First-principles data

Ca4MnCu5Ni2As8 (I-42m) | r2SCAN | density 5.932 g/cm3 | ⟨dNN⟩ 2.571 Å | length of lattice vector a 5.909 Å | lattice parameter c 20.04 Å | average distance from Cu to its 4 nearest neighbors 2.453 Å | average distance from Mn to its 4 nearest neighbors 2.460 Å
Mg3Zn2CdSe3Te3 (Cm) | PBEsol | density 4.594 g/cm3 | ⟨dNN⟩ 2.553 Å | length of lattice vector a 7.469 Å | lattice parameter b 12.94 Å | lattice parameter c 7.424 Å | lattice angle β of the conventional cell 109.5 deg
Tl3Al3Se4Te2 (Cm) | r2SCAN+D3(BJ) | density 5.827 g/cm3 | ⟨dNN⟩ 2.550 Å | length of lattice vector a 17.16 Å | lattice parameter b 4.039 Å | lattice parameter c 12.58 Å | lattice angle β of the conventional cell 124.2 deg
MgYAgAu (I4/mmm) | r2SCAN | density 8.406 g/cm3 | ⟨dNN⟩ 2.939 Å | length of lattice vector a 4.875 Å | lattice parameter c 13.90 Å | average distance from Au to its 14 nearest neighbors 3.187 Å | average distance from Ag to its 14 nearest neighbors 3.200 Å
NiPt2AgCu4 (Pmm2) | r2SCAN | density 12.82 g/cm3 | ⟨dNN⟩ 2.542 Å | length of lattice vector a 2.692 Å | lattice parameter b 7.418 Å | lattice parameter c 5.263 Å | average distance from Ni to its 12 nearest neighbors 2.604 Å
BeCd4Se4S (I-4) | r2SCAN | density 5.274 g/cm3 | ⟨dNN⟩ 2.400 Å | length of lattice vector a 9.266 Å | lattice parameter c 5.915 Å | mean nearest-neighbour (NN) separation for selenium 2.256 Å | mean nearest-neighbour (NN) separation for sulfur 2.543 Å
La5YNi4Au4 (P-1) | r2SCAN | density 9.136 g/cm3 | ⟨dNN⟩ 2.695 Å | length of lattice vector a 5.904 Å | lattice parameter b 7.898 Å | lattice parameter c 8.164 Å | average distance from La to its 8 nearest neighbors 3.105 Å
Sn2Ge2RuP4 (P1) | HSE06 | density 5.649 g/cm3 | ⟨dNN⟩ 2.408 Å | length of lattice vector a 5.195 Å | lattice parameter b 5.998 Å | lattice parameter c 6.493 Å | average distance from Ge to its 4 nearest neighbors 2.435 Å